Computed values

HSE06 hybrid DFT predicts that a Si dangling bond (backed by three Si, a model of the Pb1 centre) near the interface of Si(001) under nitrided SiO₂ (at a depth of 0.6 Å in the Si from interface 2) (remark: one site in one model; this method failed its lab check) has a thermodynamic charge-state transition energy (0/-1) from the top of the silicon valence band of 0.88 eV.